First-principles data

r2SCAN gives the recoil ejection of SiF from the surface of Si(110), with one H on each top Si atom, then modified (H replaced by F: 4.8 per nm²) (kick along the outward normal to the group SiF as a whole, which has 3 Si-Si bonds to the surface and whose Si lies 1.29 Å below the highest atom, 1.25 nm² cell at 0 K) (remark: Bader's method divides the host's own bonds unreliably) a QTAIM charge of the kicked Si atom prior to the kick of 0.88 e and a mean Bader charge on the bonded Si neighbors before the kick of 0.37 e.